Task: estimate the r2SCAN+SOC result for orthorhombic AlAgZr in Cmcm.
Answer: D(E) averaged from about 0.2 eV below to about 0.2 eV above EF 0.435 states/eV per atom

Task: estimate the AM05 result for a Mn atom occupying a Si lattice site (site 1 of 7) in 21R-SiC in R3m (14.3% Mn doping) (remark: doubtful: the moment doesn't fit the electron count, so bands are partly filled on this k-mesh).
Answer: M_tot per cell 2.044 Bohr magnetons and largest local spin magnetic moment μ_spin 2.088 Bohr magnetons